First-principles data

With r²SCAN with HSE06 band edges, we obtain for the Pb/GaP (100) contact (remark: this method failed a lab check: a barrier's change between two contacts on one III–V crystal; this method failed a lab check: a barrier's change between two nitrides or other such compounds on Si or Ge) an electron barrier of 1.61 eV and a hole barrier of 0.63 eV.